DFT results

- ThBi [Pm-3m], (100) surface, ending in half a plane of Bi over Th: r2SCAN+rVV10 average surface stress (f_xx + f_yy)/2 (positive in tension) 0.1 N/m
- Cu2MgS4Sn [I-42m], substitutional vanadium impurity at the Sn site: HSE06 transition level ε(0/-) measured from the VBM 0.57 eV, transition level ε(0/-) measured down from the CBM 0.91 eV
- Zn4P6N12S [I-43m], interstitial H, in the growth that favours it most: r2SCAN with HSE06 band edges formation energy in the +1 charge state with the Fermi level at the valence band maximum -1.05 eV, formation energy in the 0 charge state with the Fermi level at the valence band maximum 3.18 eV, formation energy in the -1 charge state with the Fermi level at the valence band maximum 6.49 eV
- ZnGeO3 [Pnma]: r2SCAN calculated band gap E_g 2.76 eV
- B2PTa5 [I4/mcm], (101) surface plane, top layer half a layer of Ta, then B: r2SCAN work function φ 4.12 eV
- SiTe2 [I-42d], (001) surface, ending in half a plane of Te over Si: r2SCAN+rVV10 surface energy σ 0.67 J m⁻²
- CuMgO4V [Cmcm], (112) surface plane, top layer 2 O, then O: r2SCAN surface energy σ 0.86 J m⁻²
- BeGeNa2O4 [P21/c], (102) surface plane, top layer NaO, then Na, from the bulk band edges: r2SCAN conduction band minimum below the vacuum level 1.39 eV